First-principles data

* ordered ZnIn0.75Al0.25PTe (space group R3m): r2SCAN volume 26.3 Å³/atom
* Hg2Hf7O16 (space group R-3): r2SCAN volume 12.4 Å³/atom
* LiLaYAuO6 (space group P21): r2SCAN volume 12.1 Å³/atom
* Sr7LaSi16 (space group P6/mmm): r²SCAN+rVV10 volume 22.3 Å³/atom
* Cu2HgSiTe4 (space group I-4): r2SCAN volume 28.1 Å³/atom
* ZrC7 (space group P-43m): r2SCAN volume 8.2 Å³/atom
* LiBaIrF6 (space group P21/c): r2SCAN volume 13.9 Å³/atom
* AlSn2Ge2TaO12 (space group Cmm2): r2SCAN volume 10.5 Å³/atom